First-principles data

Formula  Space group  Case  Functional  Remark  Result  expt.
AlGaInP3  No. 44  -  GGA-PBEsol  -  lowest optical-branch frequency at the BZ center (negative for an imaginary mode) 73.69 cm^-1  -
Ni3Au2Cd3  Pmmm  neutral Au vacancy (next to 4 Cd and 8 Ni), 32-atom cell  r2SCAN+rVV10  -  average DOS within approximately ±0.4 eV of the Fermi level 0.616 states/eV per atom  -
moganite (silicon dioxide)  -  (001) slab, 10.3 Å thick film  WC  -  ionization potential (IP) 6.7 eV  SiO2 (amorphous): ionisation energy 9.4 eV
InAl3SbAs3  No. 160  -  GGA-PBE  doubtful  orientationally averaged electronic relative permittivity εr,∞ 12.62  -
Sn2Tl3CsCl12  No. 115  -  r2SCAN+rVV10  -  enthalpy of mixing ΔH_mix from the Fm-3m end members Tl2SnCl6 and Cs2SnCl6 3.233 meV/atom  -
In2GaSe2S  -  sheet  GGA-PBE  doubtful  ionization potential (IP) 5.9 eV  -
rock-salt potassium fluoride(001)  -  8.1 Å thick film  HSE06@PBE  -  electron affinity (EA) 0.7 eV  -
Na3OCl  No. 221  -  GGA-PBEsol  -  orientationally averaged electronic relative permittivity εr,∞ 2.933; zero-frequency electronic refractive index (directional average) 1.712; extraordinary minus ordinary refractive index 0.000  -
In2TeSe  R3m  sheet, 2 layers  PBE+D4  -  effective mass of electrons 0.14 m_e  -
SnGeSi(010)  No. 8  4.2 Å thick hydrogen-passivated film  HSE06 hybrid DFT  -  electron affinity (EA) 2.9 eV  -
GeSiO4(010)  No. 65  6.1 Å thick film  r2SCAN meta-GGA  -  calculated lowest direct bandgap 3.341 eV  -
NbTaO5(100)  No. 31  9.5 Å thick film  GGA-PBEsol  doubtful: it includes the strain energy of another functional's geometry  surface energy γ 0.8 J/m²  -
PdPtGeSi  No. 6  Ga_Ge defect (site 2 of 2), with 25% gallium  r2SCAN meta-GGA  -  average DOS within approximately ±0.4 eV of the Fermi level 0.241 states/eV per atom  -
double perovskite WCuBa2O6  -  -  vdW-DF-cx  doubtful: it relaxed to a cell whose proportions differ from the given one's by over 8%  formation energy per atom -2.6 eV atom⁻¹  -
Al5PAs4(11-20)  No. 160  6.0 Å thick film  PET-MAD-S 1.6 (machine-learned potential)  -  surface energy γ 0.9 J/m²  -
Ba2HfO4  I4/mmm  (001) surface, 6.8 Å film  GGA-PBE  -  electron affinity (EA) 1.1 eV  -
Bi2Sb2S3Te3  -  Cl substituting for S (next to 3 Sb) in a sheet, 1 in 6  GGA-PBEsol  -  calculated widest DOS gap near the Fermi level EF 0.606 eV; calculated E_gap (HOMO-LUMO) 0.000 eV  -
AlInAs2(11-20)  No. 156  4.1 Å thick film  DFT-LDA  -  electron affinity (EA) 3.8 eV  -
Au5Ca  No. 216  neutral V_Ca defect, 24-atom supercell, Ca-rich conditions  GGA-PBEsol  -  E_form 3.5 eV  -
InScN2  No. 156  C_N defect (site 4 of 6), 1-in-18 replacement  GGA-PBEsol  doubtful  calculated widest DOS gap near the Fermi level EF 0.918 eV  -
InAlPAs  R3m  -  GGA-PBE  -  cell parameter a 4.118 Å; length of lattice vector c 20.34 Å  -
PtTiSiGe  No. 26  -  r2SCAN meta-GGA  -  average DOS within approximately ±0.2 eV of the Fermi level 0.558 states/eV per atom  -
PZT 50/50  No. 25  In_Pb defect, 1-in-6 replacement  GGA-PBE  -  total magnetic moment per cell 1 μB  -
TaMoAs2I2  Cm  -  PBE+D3(BJ)  doubtful  average DOS within approximately ±0.2 eV of the Fermi level 0.384 states/eV per atom  -
Y2LaH6F3  No. 166  -  revPBE  doubtful: it includes the strain energy of another functional's geometry  formation energy per atom -1.7 eV atom⁻¹  -
SnK2Te3(001)  No. 64  8.8 Å thick film  AM05  -  calculated band gap 1.4 eV  -
CsCl-type cobalt monosilicide  No. 221  Ni_Co defect, 1-in-16 replacement  GGA-PBE  doubtful  total magnetic moment per cell 8.084 μB  -
MgCdZn2S4  P3m1  -  GGA-PBEsol  -  Debye characteristic temperature from elastic data 293.1 K  -
Hg2ZnTe3  Imm2  (010) surface, 6.9 Å film  HSEsol  -  ionization potential (IP) 5.5 eV  -
ZrHf2S4Te2  -  neutral Te_Hf defect in a sheet, 36-atom supercell  r2SCAN meta-GGA  -  electron affinity (EA) 4.9 eV  -
A15 Cr3Ge  -  neutral V_Ge defect, 32-atom supercell  GGA-PBEsol  -  average DOS within approximately ±0.4 eV of the Fermi level 0.722 states/eV per atom  -
nickel gallium sulfide  No. 164  2D sheet, 2 monolayers  PBE+D2  not the ground state  magnetic moment 0.0 Bohr magnetons per atom  -